V5Ba5O14 (P-3m1, No. 164), Rh substitutional on vanadium (site 1 of 3), sublattice concentration 1/5 by PBEsol → density of states within about 0.4 eV of the Fermi level 0.290 states/eV per atom, spin polarisation near the Fermi level 61.91 %, net spin moment of the cell 5 μB, largest spin moment on one atom 1.427 μB
Ta2NbMo5 (I4/mmm) by HSE06 → density of states within about 0.4 eV of the Fermi level 0.462 states/eV per atom
In2CuS2Se2 (C2, No. 5), neutral vacant S site, calculated in a cell of 35 atoms by r²SCAN → density of states within about 0.4 eV of the Fermi level 0.575 states/eV per atom
V11Mo (Immm) by LDA → density of states within about 0.4 eV of the Fermi level 1.536 states/eV per atom
ordered Sn0.125Ge0.875 (Pm, No. 6), neutral vacant Ge site (site 11 of 14), calculated in a cell of 32 atoms by HSE06 → density of states within about 0.4 eV of the Fermi level 0.131 states/eV per atom
CoHf2Ge2 (Cmmm, No. 65) by HSE06 → density of states within about 0.4 eV of the Fermi level 0.334 states/eV per atom
ZnRuMnV (F-43m, No. 216), Hg substitutional on Zn, sublattice concentration 1/8 by PBEsol (remark: doubtful) → density of states within about 0.4 eV of the Fermi level 0.702 states/eV per atom, spin polarisation near the Fermi level -63.22 %, net spin moment of the cell 15.19 μB, largest spin moment on one atom 2.350 μB
RhCu4 (I4/m), neutral O interstitial, 30-atom cell by AM05 → density of states within about 0.4 eV of the Fermi level 0.649 states/eV per atom
VMo3S4Te4 (Imm2, No. 44), neutral vacant S site (next to 2 Mo and 1 V), calculated in a cell of 24 atoms by HSE06 → density of states within about 0.4 eV of the Fermi level 0.098 states/eV per atom
LaTiSb2 (P4/nmm), neutral Ti-on-La antisite, 32-atom cell by N12 → density of states within about 0.4 eV of the Fermi level 0.928 states/eV per atom
Al2CuPd (P4/mmm, No. 123), neutral Cu antisite on the Pd site, calculated in a cell of 32 atoms by WC → density of states within about 0.4 eV of the Fermi level 0.212 states/eV per atom
Sc2K2As2O (I4/mmm, No. 139) by PBEsol → density of states within about 0.4 eV of the Fermi level 0.203 states/eV per atom
Hf2Ag7Au (Amm2) by HSE06 → density of states within about 0.4 eV of the Fermi level 0.462 states/eV per atom, energy of mixing from HfAu4 and HfAg4 in the I4/mmm structure 17.54 meV/atom
Au2Mg2Ca (I4/mmm, No. 139) by v2-sregTM → density of states within about 0.4 eV of the Fermi level 0.439 states/eV per atom
AlTaZrC (P63mc, No. 186) by revTPSS → density of states within about 0.4 eV of the Fermi level 0.321 states/eV per atom
pyrite IrS2 by optB88-vdW → density of states within about 0.4 eV of the Fermi level 0.689 states/eV per atom
Pd6Ba2BAs (R-3m, No. 166) by TM → density of states within about 0.4 eV of the Fermi level 0.517 states/eV per atom
CuPt3Sc2Si4 (P-4m2, No. 115), Co substitutional on Pt (12-fold site), sublattice concentration 1/12 by r²SCAN → density of states within about 0.4 eV of the Fermi level 0.452 states/eV per atom
WNb5 (Cmmm, No. 65) by HISS → density of states within about 0.4 eV of the Fermi level 1.007 states/eV per atom
In9AgNi5 (P31m, No. 157), neutral vacant In site (next to 1 Ag, 6 In and 5 Ni), calculated in a cell of 30 atoms by SOGGA → density of states within about 0.4 eV of the Fermi level 0.374 states/eV per atom
β-ZrSi (Cmcm), Bi substituting for Si, 1 in 12 by OFR2 → density of states within about 0.4 eV of the Fermi level 0.415 states/eV per atom
Ti5ScN6 (C2/m, No. 12), neutral vacant N site (site 1 of 2), calculated in a cell of 36 atoms by PBEsol → density of states within about 0.4 eV of the Fermi level 0.386 states/eV per atom
D0c AlPt3, Pd substitutional on Pt (site 1 of 2), sublattice concentration 1/24 by r2SCAN+rVV10 → density of states within about 0.4 eV of the Fermi level 0.481 states/eV per atom
Ni3RuSi8 (Fmmm, No. 69), In substitutional on Si, sublattice concentration 1/16 by r2SCAN+SOC → density of states within about 0.4 eV of the Fermi level 0.238 states/eV per atom